DFT results

Q: What does r²SCAN give for the tetragonal MnLiAs(100) surface (P4/nmm) (9.6 Å thick layer) (remark: not the ground state)?
A: The density of states within about 0.2 eV of the Fermi energy is 0.550 states/eV per atom, the spin polarization near the Fermi level is -5.05 % and the maximum site-projected spin moment is 3.389 μB.

Task: estimate the GGA-PBEsol result for the (100) surface of BaPtSi3 (I4mm) (4.4 Å film) (remark: doubtful).
Answer: density of states within about 0.2 eV of the Fermi energy 0.575 states/eV per atom

Task: estimate the r²SCAN result for the orthorhombic MoTi(010) surface (Cmmm) (9.3 Å thick layer).
Answer: density of states within about 0.2 eV of the Fermi energy 1.147 states/eV per atom

Q: What does WC give for the (10-10) surface of NbMo2 (P-3m1) (7.7 Å film)?
A: The density of states within about 0.2 eV of the Fermi energy is 0.843 states/eV per atom.